compound	symmetry	system	functional	median mean free path of heat-carrying phonons [nm]	median group velocity of heat-carrying phonons [km s⁻¹]	τ$_{median}$ of heat-conducting phonons [ps]
beryllium monosulfide	P4$_2$/mnm	for T = 600 K	r2SCAN	36	4.3	8.6